Formula; Space group; Case; Functional; Remark; Result; experimental value
hexagonal BaPdO3; P6_3/mmc, no. 194; -; MACE-MPA-0 (machine-learned potential); -; relative energy vs. the P63mc polymorph 23.67 meV per atom; -
orthorhombic MnFeInGa; Pmmm, no. 47; (010) in-plane biaxial strain of -3%, no out-of-plane cell relaxation; LAK; -; "density of states within about 0.2 eV of the Fermi energy 0.330 states/eV per atom; Fermi velocity averaged over the Fermi surface 6.943 10⁵ m/s; DOS spin polarization near EF -11.79 %; maximum local spin moment 3.571 μB"; -
trigonal Sn2GeSSe5; P3m1, no. 156; -; HSE12; -; computed bandgap 0.88 eV; -
hexagonal MoAlB4; P6/mmm, no. 191; -; OFR2; -; V/N 8.6 Å^3/atom; -
B2 TiIr; -; -; DFT (r2SCAN); -; computed bandgap 0.00 eV; TiIr (phase not stated): band gap 0 eV (a metal, no gap)
cubic NaScOsH6; F-43m, no. 216; -; r2SCAN+rVV10+SOC; -; computed minimum vertical band gap 3.033 eV; -
Sn3S2Se4; P3m1; -; r2SCAN+D3(BJ); -; V/N 25.2 Å^3/atom; -
tetragonal LiZn2ScSe4; I-42m, no. 121; in the LiZn2GaSe4 lattice; DFT (r2SCAN); -; lowest zone-centre optic mode frequency (negative when imaginary) 64.74 cm^-1; -
tetragonal TaRh; P4/mmm, no. 123; -; r2SCAN+SOC; -; density of states within about 0.4 eV of the Fermi energy 0.747 states/eV per atom; -
monoclinic Ca2RuPtO6; C2/m, no. 12; -; DFT-PBEsol; -; net magnetization 0.15 Bohr magnetons per atom; -
tetragonal KCaBi; P4/nmm, no. 129; -; hybrid DFT (HSE06); -; computed bandgap 1.41 eV; -
rhombohedral Ba2AuN; R3m, no. 160; -; PBEsol on HSE06 bands+SOC; -; "direction-averaged μe at 300 K 117.2 cm² V⁻¹ s⁻¹; electron mobility in the ab plane at 300 K 138.7 cm² V⁻¹ s⁻¹; electron mobility parallel to c at 300 K 74.27 cm² V⁻¹ s⁻¹; hole mobility μh at 300 K (averaged over directions) 11.95 cm² V⁻¹ s⁻¹; hole mobility in the ab plane at 300 K 12.08 cm² V⁻¹ s⁻¹; mobility of holes in the c direction at 300 K 11.70 cm² V⁻¹ s⁻¹"; -
cubic TiPdGe; F-43m, no. 216; -; DFT (r2SCAN); -; hole effective mass mh* harmonically averaged over directions 0.769 m_0; -
As2O2Te; I4/mmm; -; hybrid DFT (HSE06); without LO-TO splitting; maximum zone-center phonon frequency (no LO-TO splitting) 400 cm^-1; -
tetragonal K2MgSnSe4; I-4, no. 82; -; DFT (r2SCAN); without LO-TO splitting; maximum zone-center phonon frequency (no LO-TO splitting) 302 cm^-1; -
trigonal TaNb5S6; P-31m, no. 162; -; DFT-PBEsol; -; lowest zone-centre optic mode frequency (negative when imaginary) 113.2 cm^-1; -
monoclinic K2SnCd2Te4; C2/m, no. 12; -; DFT-PBEsol; -; "lowest zone-centre optic mode frequency (negative when imaginary) 33.67 cm^-1; mean electronic dielectric constant ε∞ 8.572; zero-frequency electronic refractive index (directional average) 2.928"; -
orthorhombic Cu2POF5; Imm2, no. 44; -; DFT-PBEsol; -; V/N 14.3 Å^3/atom; -
orthorhombic Cs2K2H3Br; Pmmm, no. 47; -; DFT (r2SCAN); -; effective mass of electrons 0.81 m_0; -
tetragonal WRu5Si4; P4/mmm, no. 123; -; DFT (r2SCAN); -; formation energy from the elements -0.55 eV atom⁻¹; -
cubic NiRu; Pm-3m, no. 221; in the NiMn lattice; r2SCAN+rVV10; -; computed bandgap 0.00 eV; -
BaTiRhP2; F222; -; DFT-PBEsol; -; density of states within about 0.4 eV of the Fermi energy 0.468 states/eV per atom; -
cubic Pb2AlNbO6; Fm-3m, no. 225; -; LDA (VWN); -; computed minimum vertical band gap 2.624 eV; -
tetragonal BaPb3Sb2O; I4mm, no. 107; -; hybrid DFT (HSE06); -; "density 8.024 g/cm3; ⟨dNN⟩ 2.785 Å; lattice constant a 4.964 Å; lattice parameter c 17.11 Å; average Pb nearest-neighbor distance 2.692 Å"; -
trigonal GeSn6C; P3m1, no. 156; -; hybrid DFT (HSE06); -; V/N 28.4 Å^3/atom; -
monoclinic SrSc2O4; P2_1/m, no. 11; -; DFT (r2SCAN); -; effective mass of electrons 1.41 m_0; -
ScVO4; P2/c; at 6 GPa; DFT (r2SCAN); -; "lattice constant a 4.720 Å; lattice parameter b 5.130 Å; lattice parameter c 4.923 Å; density 4.493 g/cm3; ⟨dNN⟩ 1.819 Å; minimum first-shell distance around O 1.702 Å"; ScVO4 (I41/amd) at ambient pressure: density 3600 kg/m³
Al4TeS5; P1; -; DFT-PBEsol; doubtful; hole effective mass mh* harmonically averaged over directions 0.952 m_0; -
MgAl2HfO6; R3; -; DFT (r2SCAN); -; formation energy from the elements -3.32 eV atom⁻¹; -
Pt4S7Te; R3m; -; DFT (r2SCAN); -; bulk modulus K 58 GPa; -
tetragonal Rb2CaCl2Br2; I4/mmm, no. 139; -; hybrid DFT (HSE06); doubtful; hole effective mass mh* harmonically averaged over directions 2.249 m_0; -
orthorhombic HfTaNi4Si4; Cmmm, no. 65; -; hybrid DFT (HSE06); -; V/N 13.0 Å^3/atom; -